Computed values

* GaAl3B2N6 [Cm]: DFT (PBE) lattice parameter a 11.08 angstrom, length of lattice vector b 2.926 angstrom, lattice parameter c 7.536 angstrom